DFT results

crystal  symmetry  system  theory  remark  result
Ta<sub>3</sub>V<sub>2</sub>CN<sub>4</sub>  #187  substitutional Ti impurity at the Ta site (site 1 of 2), substituted fraction x = 1/12  r²SCAN  -  lattice constant a 2.888 Å; lattice constant c 13.87 Å; mean distance from the doped site to its 6 nearest neighbours 2.186 Å; change in volume per atom -0.586 %
HgAl<sub>2</sub>Po<sub>4</sub>  #82  -  HSE  -  calculated widest gap near the Fermi level 0.916 eV; calculated gap between filled and empty levels 0.916 eV
GaAl<sub>2</sub>PSb<sub>2</sub>  #44  (100) slab, film thickness 4.2 Å  vdW-DF2  -  ionization potential 5.31 eV
YAuBi<sub>2</sub>  #123  neutral Y-on-Bi antisite, 32-atom simulation cell  r²SCAN  -  mean outward shift of the defect site's first shell of neighbours -0.026 Å; largest shift of a host atom 0.403 Å
ScZr<sub>4</sub>N<sub>5</sub>  #87  (110) slab, film thickness 5.1 Å  GGA-PBEsol  -  calculated band gap 0.00 eV
W<sub>4</sub>Os<sub>8</sub>GaSn<sub>3</sub>  #139  -  PET-OMAD-S (machine-learned potential)  -  energy of formation 0.23 eV per atom
Ca<sub>5</sub>Ag<sub>3</sub>  #69  neutral Ag self-interstitial, 32-atom simulation cell  GGA-PBEsol  -  density of states within about 0.4 eV of the Fermi level 0.663 states/eV per atom
YbOs2  P63/mmc  Ta substituting for Yb, 1 in 12  r²SCAN  -  lattice constant a 5.243 Å; mean distance from the doped site to its 16 nearest neighbours 3.085 Å; change in volume per atom -0.748 %
YNi<sub>4</sub>GaAl<sub>2</sub>  #166  (10-10) slab, film thickness 5.8 Å  HSEsol  doubtful: it includes the strain energy of another functional's geometry  surface energy 2.00 J/m²
Sr<sub>2</sub>TiPd<sub>3</sub>As<sub>4</sub>  #115  substitutional Ba impurity at the Sr site, Ba doping level: 25%  HSE  -  density of states within about 0.4 eV of the Fermi level 0.345 states/eV per atom
Zr2SeTe3  Pm  sheet, 1 layer  MS1  -  work function 4.87 eV
Y<sub>3</sub>Au<sub>5</sub>  #189  -  PET-OMAD-S (machine-learned potential)  -  shear modulus (Hill average) 41.24 GPa; Young's modulus (Hill average) 109.0 GPa; elastic constant C11 168.4 GPa; elastic constant C12 82.03 GPa; elastic constant C13 76.12 GPa; elastic constant C33 124.5 GPa